DFT results

According to DFT-r2SCAN, Cu2SiSeS2 (Imm2) has a mean atomic volume of 18.5 Å3/atom.

At the r²SCAN (on a learned potential's structures, which DFT didn't relax again where its forces were small, with any size correction from that potential's own relaxations) level, B4 ZnO (ion: H, by: interstitial, directions: 3) shows a hydrogen interstitial migration energy for three-dimensional diffusion of 0.742 eV.